gas-phase silyl group transfer between MoO<sub>2</sub>Cl<sub>2</sub> and SiH<sub>2</sub>Cl<sub>2</sub> producing MoO<sub>2</sub>(SiHCl<sub>2</sub>)Cl and HCl; transition-state theory with Eckart tunneling on PW6B95-D3(BJ)//ωB97X-D3(BJ) (remark: not checked against measurements); log10 rate constant (cm3 molecule-1 s-1, 100 °C, high-P limit): -37.4; log10 rate constant (cm3 molecule-1 s-1, 200 °C, high-P limit): -32.6; log10 rate constant (cm3 molecule-1 s-1, 300 °C, high-P limit): -29.4; log10 rate constant (cm3 molecule-1 s-1, 400 °C, high-P limit): -27.1
amorphous InGaZnO<sub>4</sub> with a low mass density of 5.24 g cm⁻³, O atom (bonded to 1 Ga and 2 Zn at 1.83 to 1.95 Å), pristine structure from quench run 4; LAK on r2SCAN geometries (remark: such values missed their lab check; a learned potential made the glass); NQCC C_Q for ¹⁷O: 4.57 MHz
NiAl(110) (clean surface), surface Al atom (bonded to 6 Ni and 4 Al, and to C of the adsorbate; level with the adsorbate-free surface's top heavy atom) beside intact adsorbed CH2, adsorbate coverage of 1.08 per nm²; RPBE ΔSCF on r2SCAN+rVV10 geometries (remark: its lab check passed, but had no case like this); Al 2p3/2 BE shift from the substrate signal: 0.31 eV
clean (10-10) face of GaN, neutral Al atom on Ga's site, A = 1.32 nm² per surface cell; r2SCAN+rVV10 (remark: this method missed its lab check); total-energy difference E<sub>surface</sub> layer − E<sub>6th</sub> layer: 0.34 eV; energy change on moving the atom from the sixth layer to the second layer: -0.10 eV; E<sub>seg</sub> (layer 6 → layer 3), negative if favorable: 0.05 eV; segregation energy from layer 6 to layer 4, negative if favorable: 0.00 eV
Rh monomer on Ni(111); transition-state theory on RPBE (remark: the same calculation in r2SCAN+rVV10 missed its lab check on barriers; only a scale, as the barrier is under 3 kT); jump rate per path along the easiest diffusion direction at 25 °C: 3.1e+11 s⁻¹; jump rate per path along the easiest diffusion direction at 100 °C: 4.5e+11 s⁻¹; jump rate per path along the easiest diffusion direction at 250 °C: 6.8e+11 s⁻¹; jump rate per path along the easiest diffusion direction at 400 °C: 8.5e+11 s⁻¹
CuAu-ordered GaAlAs2 (P-4m2), Pt on Ga's site, an ordered alloy; DD-RSH-CAM; zero-phonon transition energy for electron capture by the q = 0 defect: 1.17 eV; reorganization energy for electron capture by the q = 0 defect: 0.14 eV; avg. phonon energy (e⁻ capture at q = 0): 29 meV; S (Huang–Rhys, lower bound) for e⁻ capture at q = 0: 4.9; classical electron capture barrier ΔE<sub>b</sub> (initial charge 0): 1.86 eV; peak emission energy E<sub>em</sub> for electron capture at charge 0 (if radiative): 1.03 eV
otherwise H-covered Ge(001)-2×1, reaction SiH2Cl* → SiH* + HCl(g) (elimination from an adsorbed fragment; the group's Cl leaves with one of its own H atoms) at the two atoms of one dimer (Ge-SiH2Cl and Ge-H), 2.56 nm² cell; r2SCAN+rVV10; zero-point vibrational correction to E<sub>a</sub>, from the start of the path: -0.13 eV; zero-point correction to ΔE<sub>rxn</sub>, to the separated products: -0.10 eV
wurtzite CoO(0001) with 5.7 bridging OH per nm² (a model of cobalt's native oxide), reaction [C4H9S]* + MoCl5 → Cl* + [C4H9S]MoCl4 at a full inhibitor layer of butanethiol (bound by BuSH + OH* → C4H9S* + H2O; 5.7 per nm²), less one molecule per cell,, 1.40 nm² cell, gas at 10 Pa; transition-state theory on optB88-vdW//r2SCAN+rVV10 (remark: not checked against measurements; from a constrained structure, not a true saddle; in the adsorbed product the ligand only bridges to the surface; its electronic state is in doubt; other bonds change too; the adsorbed precursor is ionized, so this holds only at about one per cell; the top may be a constrained point on the way into the layer; this method nearly closes the oxide's gap; with estimated vibrations); log10(net TOF / s⁻¹) at 250 °C, without competing reactions: -3.6; log10(net TOF / s⁻¹) at 400 °C, without competing reactions: -2.9; log10(net TOF / s⁻¹) at 550 °C, without competing reactions: -2.4
amorphous oxide with a metal composition of In:Ga:Zn = 3:1:1, O atom (bonded to 2 In, 1 Ga and 1 Zn; 3.57 Å from the defect) at an O vacancy holding two H (charge 0; as two H on metals; the missing O was bonded to 3 In; nearest metals In at 2.0 Å, In at 2.2 Å, In at 2.5 Å, Zn at 2.6 Å and In at 3.6 Å); r2SCAN (remark: not checked against measurements; a learned potential made the glass; with the core hole its sign may differ); initial-state O 1s core-level shift (CLS) from the mean O binding energy in the defect-free film: 0.03 eV; initial-state O 1s core-level shift (CLS) from the same atom's binding energy in the pristine structure: 0.09 eV
CH4 adsorbed on α-quartz SiO2(0001) with 9.7 geminal silanols per nm², coverage 0.70 per nm², intact; rev-vdW-DF2//r2SCAN+rVV10 (remark: the same calculation in r2SCAN+rVV10 missed its lab check); adsorption energy (negative if bound): -0.11 eV
3C-silicon carbide, oxygen interstitial defect (O<sub>i</sub>), defect conc. 1E20/cm³, charge 0; HSE06 (partly with r2SCAN force constants) + T-matrix and Boltzmann transport (remark: the same calculation in r2SCAN missed its lab check; from a small supercell, whose images affect the defect strongly; rough, as an atom is too loosely held to be harmonic); mean phonon relaxation rate due to defect scattering at 2 THz: 0.37 ns⁻¹; mean phonon relaxation rate due to defect scattering at 3 THz: 0.98 ns⁻¹; mean phonon relaxation rate due to defect scattering at 4 THz: 3.9 ns⁻¹; mean phonon relaxation rate due to defect scattering at 6 THz: 72 ns⁻¹; mean phonon relaxation rate due to defect scattering at 8 THz: 96 ns⁻¹; mean phonon relaxation rate due to defect scattering at 12 THz: 63 ns⁻¹
co-substituted Sc_Al–O_N pair at the 180° (10-10) DW in wurtzite-phase AlN, IDB* (zigzag) domain wall, total defect charge q = +1, defect at x, y, z = (0.333, 0.667, 0) and (-0.333, 0.333, 0) in the non-polar parent phase cell, one per 185 Å² of wall area, no bowing or kinks during wall motion; HSE06 on r2SCAN+rVV10 geometries (remark: not checked against measurements; the path didn't fully converge; uncorrected for its images' field, which can attract the wall); E<sub>a</sub> for domain-wall motion past the defect (overall, easy direction): 6.177 eV; overall energy barrier for the domain wall to pass the defect, harder direction: 6.183 eV
niobium disilicide (NbSi<sub>2</sub>) (P6<sub>2</sub>22), oxygen interstitial defect (O<sub>i</sub>); r2SCAN; relaxation volume in a 243-site supercell: 8.0 Å3; shortest defect–Si distance: 1.68 Å; Q<sub>Bader</sub>(O), defect atom: -1.75 e
gaseous LaH2(OH)⁻, doublet, anion of: dihydrido(hydroxo)lanthanum; ωB97X-D3(BJ); Hirshfeld charge on La: 0.02 e; Hirshfeld charge of each terminal hydrogen attached directly to the central lanthanum: -0.32 e; Hirshfeld charge on the hydroxyl group: -0.37 e; La Hirshfeld spin population: 0.97; Hirshfeld spin density on each terminal H of the central La atom: 0.01; Hirshfeld ρ<sub>s</sub>(OH ligand): 0.01
H-terminated Si(001)-(2×1) except at the reaction site, reaction Cl* + H* → HCl(g) (recombinative desorption) at the two atoms of one dimer (Si-Cl and Si-H), A = 2.36 nm² per surface cell; rev-vdW-DF2//r2SCAN+rVV10 (remark: r2SCAN+rVV10 missed its lab check on barriers; no saddle was found); forward activation energy: 2.82 eV
amorphous In-Ga-Zn oxide (In:Ga:Zn = 5:1:6), Zn atom (bonded to 5 O; to 4 O without the defect; 2.95 Å from the defect) at an O vacancy holding one H (charge +1; as H on metal; the missing O was bonded to 2 In and 2 Zn; nearest metals Zn at 2.0 Å, In at 2.3 Å, Zn at 2.4 Å, In at 2.5 Å and Zn at 2.9 Å); r2SCAN (remark: not checked against measurements; a learned potential made the glass; without the cell's charged background, about 0.2 eV higher per unit of positive charge; with the core hole its sign may differ); initial-state Zn 1s core-level shift (CLS) from the mean Zn binding energy in the defect-free film: -0.10 eV; initial-state Zn 1s core-level shift (CLS) from the same atom's binding energy in the pristine structure: -0.09 eV
α-quartz germania, vacancy-hydrogen pair (V<sub>O</sub>–H<sub>i</sub>), lowest formation energy configuration for each q; r2SCAN (remark: not checked against measurements); relaxation volume (charge state -1, electron reservoir at the VBM): -8.3 Å3; relaxation volume for q = -1, E<sub>F</sub> at the CBM: -15.0 Å3; biaxial strain coefficient of the formation energy ((001) plane, tensile strain positive) in charge state -1, Fermi energy at the valence-band maximum: 2 meV/%; strain derivative of the defect formation energy for uniaxial stress along [100] (tensile strain positive), charge state -1, E<sub>F</sub> at the VBM, minimum over defect orientations: -1 meV/%; maximum strain derivative of the defect formation energy over orientations, uniaxial tension along [100], charge state -1, Fermi level at the VBM: 1 meV/%
clean (100)-oriented TiN surface, reaction [C5H4N]* + Ru(dmbd)(CO)3 → [C5H4N]Ru(dmbd)(CO)2* + CO (Ru(dmbd)(CO)3 = tricarbonyl(2,3-dimethylbutadiene)ruthenium) at a full inhibitor layer of pyridine (bound by pyridine → C5H4N* + ½ H2; 4.5 per nm²), 1.78 nm² periodic slab, gas held at 10 Pa; transition-state theory on rev-vdW-DF2//r2SCAN+rVV10 (remark: not checked against measurements; a structure isn't fully relaxed; from a constrained structure, not a true saddle; its electronic state is in doubt; with estimated vibrations); decadic logarithm of the rate coefficient in s⁻¹ for reaction out of the adsorbed state at 250 °C: -48.9
amorphous oxide with a metal composition of In:Ga:Zn = 2:1:2, Zn atom (bonded to 3 O; to 4 O without the defect; 1.76 Å from the defect) at an O vacancy (charge +2; the missing O was bonded to 1 In and 3 Zn; nearest metals Zn at 1.8 Å, Zn at 2.7 Å, In at 3.1 Å, Zn at 3.5 Å and Ga at 3.6 Å); r2SCAN (remark: such values missed their lab check; a learned potential made the glass; includes a lasting rearrangement of the glass); QCC C_Q for Zn-67: 31.8 MHz; asymmetry parameter of the nuclear quadrupole interaction: 0.43
O-Hf3 dangling bond near the amorphous-HfO<sub>2</sub>/monolayer-WS<sub>2</sub> heterointerface, at a depth of 1.5 Å in amorphous HfO<sub>2</sub> from interface 2; HSE06+D3(BJ) (remark: one site in one model; one charge is only metastable; this method missed its lab check); vertical level above valence band of monolayer WS2 (charge 0 to -1): 1.66 eV; Franck-Condon relaxation energy in charge state -1 after the vertical transition from 0: 1.73 eV; ΔQ = (Σ m<sub>i</sub> ΔR_i²)^½ between charge states 0 and -1: 6.2 amu^½ Å
the gas-phase dissociation SeMe(SiH3)⁺ → Se(SiH3)⁺ + CH3; ωB97M-V//ωB97X-D3(BJ) (remark: not checked against measurements); reaction energy for dissociation at 0 K: 3.21 eV
the reaction RuHCl3* → RuCl3* + H* on Al-terminated RuAl(100); harmonic transition-state theory on RPBE//rev-vdW-DF2 (remark: a bond is so stretched that an adsorbate may be little more than its pieces); log10 of the backward rate constant in site⁻¹ s⁻¹ at 300 °C and unit coverages: 7.4
the gas-phase dissociative ionization e⁻ + BiF5 → BiF4 + F⁺ + 2 e⁻; r2SCAN-D4//ωB97X-D3(BJ) (remark: not checked against measurements); thermochemical threshold E<sub>th</sub>(0 K): 20.05 eV
reaction Co(tmeda)Cl2(g) + 4 SiH3Cl(g) → CoSi2(s) + tmeda(g) + 2 SiHCl3(g) + 5 H2(g), tmeda: tetramethylethylenediamine; RPBE//rev-vdW-DF2 (remark: this method missed its lab check, putting depositions too far uphill); ZPE-uncorrected reaction energy (electronic energies only): -2.31 eV; ΔG at 200 °C with each gas at 1 bar: -3.86 eV; ΔG at 300 °C with each gas at 1 bar: -4.13 eV; ΔG at 400 °C with each gas at 1 bar: -4.41 eV